Simulation summary

Crystal; Space group; Functional; Remark; Net moment [μB per atom]
Zr15VO32; P1; r2SCAN0; the magnetic order is undecided; 0.02
KAuHg; Pnma; r2SCAN; -; 0.00